r2SCAN meta-GGA run on CaZnOS (space group Cmc21) finished: C11 = 145 GPa, C12 = 62.7 GPa, C13 = 34.3 GPa, C22 = 123 GPa, C23 = 45.8 GPa, C33 = 145 GPa
r2SCAN meta-GGA run on N3Ti4 (space group C2/m) finished: C44 = 161 GPa, C55 = 140 GPa, C66 = 126 GPa, C15 = 5.5 GPa, C25 = 10.0 GPa, C35 = -14.4 GPa
r2SCAN meta-GGA run on Ti2NbSn (space group Cmcm) finished: C11 = 221 GPa, C12 = 85.6 GPa, C13 = 99.7 GPa, C22 = 227 GPa, C23 = 83.7 GPa, C33 = 250 GPa
r2SCAN meta-GGA run on NbSiZr (space group P4/nmm) finished: C11 = 198 GPa, C12 = 191 GPa, C13 = 76.9 GPa, C33 = 338 GPa, C44 = 94.3 GPa, C66 = 145 GPa
r2SCAN meta-GGA run on Ni4P4TiZr2 (space group Pm) finished: C11 = 266 GPa, C12 = 111 GPa, C13 = 107 GPa, C22 = 277 GPa, C23 = 114 GPa, C33 = 301 GPa
r2SCAN meta-GGA run on ScMo2Fe9 (space group R-3m) finished: C11 = 302 GPa, C12 = 105 GPa, C13 = 94.8 GPa, C33 = 307 GPa, C44 = 82.7 GPa, C14 = 6.7 GPa
r2SCAN meta-GGA run on AgInS2 (silver indium sulfide) (space group Pna2_1) finished: C44 = 13.9 GPa, C55 = 12.2 GPa, C66 = 14.1 GPa
r2SCAN+rVV10 run on NbVW2S8 (space group Pmm2) finished: C11 = 220 GPa, C12 = 9.1 GPa, C13 = 55.7 GPa, C22 = 53.0 GPa, C23 = 9.6 GPa, C33 = 215 GPa
r2SCAN meta-GGA run on Ca4Ge3Pt (space group Pmm2) finished: C11 = 80.3 GPa, C12 = 30.3 GPa, C13 = 38.8 GPa, C22 = 93.7 GPa, C23 = 29.9 GPa, C33 = 96.8 GPa
r2SCAN+rVV10 run on Hg3SSe2 (space group Cmc2_1) finished: C11 = 73.3 GPa, C12 = 49.9 GPa, C13 = 42.1 GPa, C22 = 71.4 GPa, C23 = 42.1 GPa, C33 = 85.2 GPa
r2SCAN meta-GGA run on B4BaPt6 (space group P-3m1) finished: C11 = 214 GPa, C12 = 162 GPa, C13 = 112 GPa, C33 = 440 GPa, C44 = 28.4 GPa, C14 = -0.8 GPa
r2SCAN meta-GGA run on V2WP3 (space group Pmc21) finished: C11 = 317 GPa, C12 = 120 GPa, C13 = 84.6 GPa, C22 = 340 GPa, C23 = 114 GPa, C33 = 277 GPa
r2SCAN+U run on CrMnO8P2 (space group P2_1/m) finished: C44 = 61.4 GPa, C55 = 62.4 GPa, C66 = 26.2 GPa, C15 = 1.3 GPa, C25 = 0.5 GPa, C35 = 4.3 GPa
r2SCAN+rVV10 run on InP2Rb3 (space group P-1) finished: C11 = 28.4 GPa, C12 = 10.5 GPa, C13 = 12.4 GPa, C22 = 29.5 GPa, C23 = 14.4 GPa, C33 = 34.5 GPa
r2SCAN meta-GGA run on La2Mg4NiPt (space group Amm2) finished: C11 = 79.3 GPa, C12 = 57.0 GPa, C13 = 31.5 GPa, C22 = 75.0 GPa, C23 = 47.1 GPa, C33 = 105 GPa
r2SCAN meta-GGA run on InSZr3 (space group Cmcm) finished: C44 = 39.8 GPa, C55 = 61.0 GPa, C66 = 93.5 GPa